At the MACE-MPA-0 (machine-learned potential) level, WAu5ZnPd [Fmm2, No. 42] shows an average volume per atom of 17.1 Å3/atom.

According to r²SCAN+D3(BJ), Bi2Sb4SeTe8 [Cm] has an average volume per atom of 33.0 Å3/atom.

According to PET-OMat-S (machine-learned potential), MnCoGe [P63/mmc] has an average volume per atom of 12.3 Å3/atom.

According to DFT-PBEsol, La3Cu4Al2In2 [Fmm2] has an average volume per atom of 21.1 Å3/atom.

According to DFT-PBEsol, K4NaLiP2 [C2/m, No. 12] has an average volume per atom of 28.4 Å3/atom.

At the DFT-PBEsol level, Sr2CaAg6 [P6/mmm, No. 191] shows an average volume per atom of 24.6 Å3/atom.

At the r²SCAN+D4 level, AgCuAl3 [I4mm] shows an average volume per atom of 14.9 Å3/atom.

According to PET-MAD-S 1.6 (machine-learned potential), Hf4C3N [P4/mmm, No. 123] has an average volume per atom of 12.3 Å3/atom.

According to MACE-MPA-0 (machine-learned potential), YbAgBi [P6_3mc, No. 186] has an average volume per atom of 26.5 Å3/atom.

At the PET-OMat-S (machine-learned potential) level, LiTi3Co8Si4 [Pm-3m, No. 221] shows an average volume per atom of 11.5 Å3/atom.

According to r²SCAN+D3(BJ), VS2N3Cl2 [P-1, No. 2] has an average volume per atom of 18.1 Å3/atom.

According to r²SCAN+D3(BJ), Pt4SSe4Te3 [Pm] has an average volume per atom of 21.9 Å3/atom.